First-principles data

Formula, Space group, Case, Method, Remark, Result
bilayer of GaSe-type Ga2SSe (Se-Ga-Ga-S from the bottom) on PtSe2 midway between AbC AbbA and AbC BccB stacking, -, "bottom-up stacking notation, uppercase anions, strained into a commensurate 1×1 cell", LDA, not checked against measurements, energy relative to AbC AbbA stacking 18.46 meV per unit cell; vdW gap d_vdW (atomic plane to atomic plane) 3.123 Å; dipole potential step (upper vacuum relative to lower vacuum) -49.0 mV
amorphous In-Ga oxide (In:Ga = 1:2), -, "O atom (bonded to 1 In and 2 Ga; 3.53 Å from the defect) at interstitial H (charge -1; as H on metal; nearest metals Ga at 1.8 Å, In at 2.1 Å, In at 2.4 Å, In at 3.3 Å and Ga at 3.5 Å)", r2SCAN, such values missed their lab check; a learned potential made the glass; usually not the lowest form at this charge; includes a lasting rearrangement of the glass, ¹⁷O C_Q 5.28 MHz; quadrupole asymmetry parameter η 0.58
bare GaAs (110) substrate, -, "Cl atom (in Cl3Ti; bonded to Ti; one of 3 alike) of the adsorbed product of the step TiCl4 → TiCl3* + Cl*, surface coverage 0.74 nm⁻²", PBEsol ΔSCF on r²SCAN+rVV10 geometries, "its lab check passed, but had no case like this; the product may have lower forms; less sure, as electrons probably drifted into a level that the hole pulls down", "EB(Cl 2p3/2) (adsorbate-free surface E_vac = 0, calibrated to one experimental line) 204.29 eV"
Ru, #194, "cleavage along a (0001) plane doped with Sn at Ru sites, Sn coverage 3.95 atoms nm⁻² or 1 per 4 primitive 1×1 cells, no net cell charge, cleavage through a 2.13 Å interlayer gap, Sn on the relaxed free surface after separation", r2SCAN, r2SCAN probably overstates the clean faces' magnetism, Bader charge on Sn 0.43 e; shortest Sn-Ru interatomic distance 2.766 Å; Sn height above the topmost host atom 0.58 Å
surface-fluorinated (-111)-oriented monoclinic HfO2 (fluorine areal density 18.3 nm⁻²), -, "surface O atom (bonded to 3 Hf; 4.7 Å below the adsorbate-free surface's top heavy atom; one of 2 alike) beside intact adsorbed AlCl3, surface coverage 0.76 nm⁻²", PBEsol ΔSCF on r²SCAN+rVV10 geometries, "its lab check passed, but had no case like this; the surface is metastable, as it has a lower form; a bond of the surface opens", "EB(O 1s) (adsorbate-free surface E_vac = 0, calibrated to one experimental line) 537.43 eV; O 1s binding energy shift relative to the substrate peak -0.40 eV"
"RuCl2(CO)3_ad → RuCl2(CO)2_ad + CO_ad on H-precovered RuAl(100) (Al-term., 13.0 H_ad/nm²)", -, 1.07 nm² surface supercell, r²SCAN+rVV10//rev-vdW-DF2, "the same calculation in rev-vdW-DF2 missed its lab check on clean surfaces' barriers; the barrier may be too high, as the path starts above the reactants' lowest state; the layer rearranges into a higher form than its reference, and a lower one may exist; the clean surface's value is doubtful", "ETS(covered) − ETS(clean), both relative to the gas phase -0.55 eV"
film of HfO2 on SiO2-covered Si(110), -, Hf atom (bonded to 5 O at 1.98 to 2.15 Å; 2.0 Å from the defect's centre; 0.2 Å into the amorphous SiO2 from the SiO2/HfO2 interface nearest the channel's upper face) at an O vacancy (charge 0; 1.5 Å into the amorphous HfO2 from the SiO2/HfO2 interface nearest the channel's upper face) in a stack, HSE06 ΔSCF, "atoms' shifts narrowly missed their lab check; one small model of the interface; without the defect, a final state kept from drawing electrons into an empty level; a final state kept from drawing electrons into an empty level; the frozen core made Hf's shifts 21% too large in test molecules", Hf 4f CLS vs. the same atom with the defect absent -0.64 eV
otherwise H-covered Ge(001)-2×1, -, "reaction Cl* + H* → HCl(g) (recombinative desorption) at facing atoms of two dimer rows (Ge-Cl and Sn-H), 2.56 nm² cell", transition-state theory on HSE06-D3(BJ)//r²SCAN+rVV10, r2SCAN+rVV10 missed its lab check on barriers; the products lie above the transition state, log10[k(300 °C)/s⁻¹] -3.9; log10[k(400 °C)/s⁻¹] -1.3; log10[k(500 °C)/s⁻¹] 0.6